First-principles data

Ir(PF3)4 on Ir(111) with 5.0 preadsorbed P atoms per nm², 1.61 nm² cell by rev-vdW-DF2 => Bader charge on the adsorbate (net) 0.12 e, adsorption-induced work function change -0.58 eV, highest harmonic vibrational frequency of the adsorbate 880 cm^-1
orthorhombic Sb2Se3 in Pnma, Sn_Se, on the 4c site with 3 Sb neighbours at a mean 2.87 Å by G₀W₀@r2SCAN + r2SCAN+rVV10 relaxation energies (remark: not converged with the cell's size; not checked against measurements) => E(+4/+2) - E_VBM 0.54 eV